Calculated properties

Within r2SCAN, against HSE06's band edges, a substitutional Ca impurity at the La site (CaLa) in La3TaS7 (space group No. 173) is found to have a defect's donor level, below the conduction-band bottom of 1.80 eV, a defect's acceptor level, above the valence-band top of 0.60 eV, a defect's deepest level, from the nearer band edge of 0.60 eV, a peak energy of the acceptor's emission of 1.52 eV and a defect's classical barrier to capture of 1.28 eV.
Within r2SCANh, Ca23HgSn4O32 (space group No. 65) is found to have a calculated band gap of 3.69 eV.